Calculated properties

According to r2SCAN+D3(BJ)-ATM, the point defect P_{Se} (site 2 of 4) in trigonal Hf2SnS2Se4 in No. 156 (1 in 16) (remark: doubtful: the moment doesn't fit the electron count, so bands are partly filled on this k-mesh) has a M_tot per cell of 0.556 μB and a largest atomic spin magnetic moment of 0.125 μB.
At the DFT-r2SCAN level, the point defect Sb_{Te} (next to 2 Cd and 2 Zn) in orthorhombic CdZn3STe3 in No. 25 (1 in 12) (remark: doubtful: the moment doesn't fit the electron count, so bands are partly filled on this k-mesh) shows a M_tot per cell of 0.778 μB and a largest atomic spin magnetic moment of 0.193 μB.
At the r2SCAN+rVV10 level, the point defect Au_{Mn} in orthorhombic Mg2MnO3 in No. 71 (1 in 6) shows a M_tot per cell of 4 μB and a largest atomic spin magnetic moment of 4.312 μB.
According to DFT-r2SCAN, the point defect Hg_{Ag} in rhombohedral AgNO3 in No. 167 (1 in 6) has a M_tot per cell of 1 μB and a largest atomic spin magnetic moment of 0.345 μB.
At the DFT (LDA) level, the neutral point defect V_{Zn} in trigonal MgCdZnSe3 in No. 156 (54-atom cell) (remark: doubtful: the moment doesn't fit the electron count, so bands are partly filled on this k-mesh) shows a M_tot per cell of 0.871 μB and a largest atomic spin magnetic moment of 0.174 μB.
At the PBEsol+SOC level, a neutral H interstitial in SrNiTeO6 in P312 (27-atom cell) shows a M_tot per cell of 1 μB, a largest atomic spin magnetic moment of 0.687 μB and a maximum absolute site-resolved orbital moment m_orb of 0.052 μB.
According to r2SCAN+D3(BJ)-ATM, a neutral Sc vacancy (site 2 of 2) in LiSc2TaO6 in R3 (70-atom cell) has a M_tot per cell of 1 μB and a largest atomic spin magnetic moment of 0.763 μB.
At the DFT-PBEsol level, the point defect Fe_{Mo} (next to 3 S and 3 Se) in orthorhombic WMo3S4Se4 in No. 44 (1 in 6) shows a M_tot per cell of 2 μB and a largest atomic spin magnetic moment of 2.030 μB.
According to DFT (LDA), the point defect P_{S} (site 4 of 5) in trigonal Zr2Sn2S5Se3 in No. 156 (1 in 20) has a M_tot per cell of 0.991 μB and a largest atomic spin magnetic moment of 0.402 μB.
At the vdW-DF level, a neutral N-on-S antisite in NiC2N2S2 in C2/m (42-atom cell) shows a M_tot per cell of 11 μB and a largest atomic spin magnetic moment of 1.338 μB.
At the DFT-PBEsol level, the neutral point defect H_{i} in rhombohedral CdZn5S6 in No. 146 (24-atom cell) shows a M_tot per cell of 1 μB and a largest atomic spin magnetic moment of 0.147 μB.
At the DFT-PBEsol level, V substituting for Ga in zinc-blende GaP in F-43m (1 in 27) shows a M_tot per cell of 2 μB and a largest atomic spin magnetic moment of 1.583 μB.